triclinic C4H4O2 (P-1), under 4 GPa pressure | rVV10 | mean electron effective mass: 2.95 m_e
monoclinic Br6HfHg3Se2 (P2_1/c), strained +3.38% in shear between [100] and [010] | AM05 | mean electron effective mass: 0.48 m_e